Calculated properties

r2SCAN+U shifted to the HSE06 gap gives UCs2I5Cl [I4mm, no. 107] a static index of refraction (electronic only) of 1.87, a high-frequency relative permittivity of 3.51, a refractive index at a wavelength of 589 nm of 1.94, a birefringence in the long-wavelength limit of 0.026, an optical anisotropy Δn (589 nm) of 0.031 and a photon energy at which the direct absorption coefficient reaches 1 μm⁻¹ of 2.78 eV.

r2SCAN gives CuHf2LaP4 [Cmcm, no. 63] an EFG Vzz (La) of 9.21 ×10²¹ V/m², an EFG asymmetry parameter η at the La site of 0.80, a La quadrupolar coupling constant CQ (absolute value) of 45.9 MHz, a maximum lanthanum nuclear quadrupole resonance (NQR) frequency of 9.15 MHz, an EFG Vzz (Hf) of -1.58 ×10²¹ V/m² and an EFG asymmetry parameter η at the Hf site of 0.53.

r2SCAN predicts that MgY2Ca [P4/mmm, no. 123] has an energy width ΔE of the hyperbolic window of 0.00 eV and an average interband ε₂ between 800 and 2500 nm of 36.

r2SCAN+U predicts that La3VO8H3 [P2_1/m, no. 11] has an average spin moment per V atom including induced moments of 1 μB.

r2SCAN predicts that Al8Cr4Si3 [P-1, no. 2] has a Fermi-level density of states of 0.22 per eV per atom.

r2SCAN gives AlPtRuMg [F-43m, no. 216] an ωp of 6.24 eV, a root-mean-square Fermi velocity of 8.52 ×10⁵ m/s and a ρ0λ product of 10.8 ×10⁻¹⁶ Ω m².

r2SCAN predicts that Ag2Zr3OF12 [R-3m] has a per-atom electron population of the occupied F(2p) states of 5.6 and a fluorine 2p band centre (filled states only, valence band top at zero) of -4.14 eV.

r2SCAN gives Al3AuBa [Cmcm, no. 63] a mean atomic volume of 22.9 Å^3/atom.